Calculated properties

Compound  Symmetry  Method  Remark  Magnetization M [μB/atom]
Cu₅Te₄  Pmm2  PBEsol  -  0.0
BeAl2GeAs4  I-42m  r2SCAN  -  0.0
AlSBr  P213  r2SCAN  -  0.0
Al₄GeP₄S  P3m1  HSE06+D3  -  0.0
Nb₄EuSr₂O₈Te  P2₁/m  r2SCAN  the magnetic order is undecided  0.4
ZnLa₂O₂  I4/mmm  r2SCAN  -  0.0
V₃ScO₉  C2/c  r2SCAN+rVV10  -  0.0
Cs2Hg3NiO6  R-3  r2SCAN+U  -  0.0
TaHfCAs  P6₃mc  r2SCAN  -  0.0
TlB₄N₄  P2/m  r2SCAN+rVV10  -  0.0
GaLaBa₂Te₃Se₂  Ima2  r2SCAN  -  0.0
Be₂PN₃  Cmc2₁  HSE06  -  0.0
HoScHg  Pnma  PBEsol  4f moments left out  0.0
Mo3Fe2GaN  Fd-3m  r2SCAN  -  0.0
Cu₂Co₂Hf₃Sb₄  Cmm2  r2SCAN  -  0.0
BeHfB  P6̄m2  r2SCAN+rVV10  -  0.0
RuTcSc₂  Fm3̄m  r2SCAN  -  0.0
NiNa₂Si₁₇  Imma  HSE06  -  0.0
BaWO4  I41/amd  r2SCAN  -  0.0
GaHgCsTe₃  C2/c  r2SCAN  -  0.0
AlZn₂PN₄  Pmn2₁  HSE06  -  0.0
Pt2SiS6  C2/m  r2SCAN+rVV10  -  0.0
Tb2Sc3S7  C2/m  r2SCAN  4f moments left out  0.0
Ti₄Sc₁₀N₁₅  C2/m  r2SCAN  -  0.0